TASK run on V_In near the a-HfO₂/a-In₂O₃ interface, z = 3.0 Å into amorphous In₂O₃, with z = 0 at interface 1 (remark: one site in one model; a metastable level in HSE06; the glass itself may hold the carrier; includes a wider rearrangement of the stack; a broken-symmetry spin state; the same calculation in HSE06 missed its lab check) finished: defect level (+2/+1) above EV of a-In₂O₃ = 0.08 eV